{"compound": "MgCdSi2P4", "space_group": "#82", "method": "hybrid DFT (HSE06)", "computed minimum vertical gap between the valence and conduction bands [eV]": 2.11}